Simulation summary

α-Ga₂O₃:Ce (R-3c) with 1.56% of Ga replaced by Ce (6.5 × 10^20 cm^-3), neutral dopants on a regular lattice, r2SCAN cell of the dopant-free crystal, SOC off
functional: r²SCAN
remark: not checked against measurements; dopant states pin the Fermi level, so the carrier count is an estimate
mean energy of the second-lowest majority-spin Ce f level in the conduction band (above the valence band edge): 5.14 eV
bottom of the second-lowest majority-spin Ce f level in the conduction band (above the valence band edge): 5.10 eV
top of the second-lowest majority-spin Ce f level in the conduction band (above the valence band edge): 5.25 eV
filling of the second-lowest majority-spin Ce f level in the conduction band: 0.0 %
share on Ce of the second-lowest majority-spin Ce f level in the conduction band: 89 %

cerium-doped In₂O₃ (Ia-3) with [Ce_In] = 1.9×10²¹ cm⁻³ (6.25% of that sublattice), neutral dopants periodically arranged on sites of symmetry 2 with 6-fold oxygen coordination, undoped lattice constants from r2SCAN, SOC omitted
functional: LAK on r2SCAN geometries
remark: not checked against measurements; another form is close in energy, and other methods may prefer it; dopant states pin the Fermi level, so the carrier count is an estimate
mean energy of the second-lowest majority-spin Ce f level in the conduction band (above the valence band edge): 4.71 eV
bottom of the second-lowest majority-spin Ce f level in the conduction band (above the valence band edge): 4.22 eV
top of the second-lowest majority-spin Ce f level in the conduction band (above the valence band edge): 5.30 eV
filling of the second-lowest majority-spin Ce f level in the conduction band: 0.0 %
share on Ce of the second-lowest majority-spin Ce f level in the conduction band: 88 %